First-principles data

Formula	Symmetry	Case	Method	Remark	Result	observed
Mg3Pt3Au2B	C2/m	-	r²SCAN	-	cell volume per atom 15.7 Å3/atom	-
ZrOsB	P-62m	(10-10) surface	r²SCAN	-	work function Φ 3.61 eV	-
LiAg2SbS4	I-4	-	QSGW with the vertex	-	vertex-corrected QSGW band gap 2.26 eV; lowest direct QP bandgap (QSGW incl. vertex correction) 2.26 eV	-
TaVN2	P-6m2	-	r²SCAN	-	formation enthalpy -1.29 eV/atom	-
NiMoO4	R-3	-	r2SCAN+U+rVV10	-	shear modulus 33 GPa; elastic modulus (E) 82 GPa	-
Fe3Co2B2	Cmmm	(111) surface	r²SCAN	-	surface energy γ 2.41 J m-2	-
DyLuCu2O4	R-3m	-	HSE06	4f levels left out	calculated smallest direct band-gap energy E_g,dir 4.05 eV	-
NaYSn	P6_3/mmc	-	r²SCAN	-	cell volume per atom 26.9 Å3/atom	-
RbMgSb	Cmcm	-	r²SCAN	-	cell volume per atom 34.9 Å3/atom	-
Fe13Ti7O30	P1	neutral vacancy on the O sublattice (V_{O})	r2SCAN+U	-	total magnetic moment difference (cell with one vacancy minus perfect cell) -2 μB	-
ordered HfSe1.75S0.25	P3m1	-	r2SCAN+rVV10	-	bulk elastic modulus 35 GPa	-
ordered SnTe0.25Se0.75	Cmc2_1	-	r2SCAN+rVV10	-	D_calc 6.07 g/cm^3; decomposition energy (negative if stable) 15 meV per atom; cohesive energy E_c 3.45 eV/atom	-
spinel CdSc2Se4	-	-	r2SCAN+rVV10	-	D_calc 4.86 g/cm^3; decomposition energy (negative if stable) -3 meV per atom; cohesive energy E_c 4.56 eV/atom	-
ZrNbNi6	Pmm2	(010) surface, no spin	PBEsol	-	surface energy γ 2.58 J m-2	-
(110) La2MnO4 surface	I4/mmm	-	r²SCAN	perhaps lowered by a distortion	surface energy γ 0.72 J m-2	-
Ti2Si	Fddd	-	r²SCAN	-	largest atomic magnetic moment 0.21 μB; magnetic polarization J 0.01 T; magnitude of the spin polarization at the Fermi level 12 %	-
Li3InSe2Cl2	P-4m2	(101) surface	r2SCAN+rVV10	-	surface energy γ 0.54 J m-2	-
FeRh3	Pm-3m	neutral vacancy on the Fe sublattice (V_{Fe})	r²SCAN	-	total magnetic moment difference (cell with one vacancy minus perfect cell) 4.19 μB	-
ZrMo2O8	C2	-	G₀W₀@r2SCAN	-	calculated electronic energy gap E_g in the G0W0 approximation 3.25 eV	-
La3AgSiSe7	P6_3	-	r2SCAN+rVV10	-	shear modulus 31 GPa; elastic modulus (E) 78 GPa	-
(010) Lu2Ti3O7S2 surface	Pbcm	-	r²SCAN	-	surface energy γ 0.35 J m-2	-
Ca3MgCdO5	P3m1	-	r²SCAN	-	formation enthalpy -2.65 eV/atom	-
SrCaSn	Pnma	-	DD-r2SCANH with spin-orbit coupling	-	DD-r2SCANH minimum direct gap minus fundamental gap 0.00 eV	-
Nb5Se4	I4/m	-	r2SCAN+rVV10	-	magnetic moment per atom 0.00 μ_B/atom	-
Cd3I5	P3m1	-	r²SCAN	-	ε_∞ (r2SCAN) 4.91	-
NaSc30Se45	C2/m	-	r²SCAN	-	magnetic moment per atom 0.00 μ_B/atom	-
SrC2	P3_121	-	r²SCAN	-	D_calc 3.22 g/cm^3; decomposition energy (negative if stable) 12 meV per atom; cohesive energy E_c 5.81 eV/atom	SrC2 (tetragonal, I4/mmm): density = 3.2 g/cm³
Bi5Zr5Se16	Cm	-	rev-vdW-DF2	-	D_calc 6.53 g/cm^3; N(E_F) 0.29 per eV per atom	-
Ba3NiO4	R-3	-	r2SCAN+U	-	bulk elastic modulus 77 GPa	-
WMoSe2S2	P-6m2	-	DD-RSH-CAM with spin-orbit coupling	-	calculated minimum direct energy gap less the fundamental gap with the dielectric-dependent range-separated hybrid DD-RSH-CAM 0.08 eV	-
NiRh2	Immm	-	r²SCAN	-	largest atomic magnetic moment 0.82 μB; magnetic polarization J 0.51 T; magnitude of the spin polarization at the Fermi level 21 %; E(lowest non-FM order) − E(FM) 6 meV per magnetic atom	-
Ag2Ru2O7	Imma	-	r²SCAN	-	formation enthalpy -0.73 eV/atom	-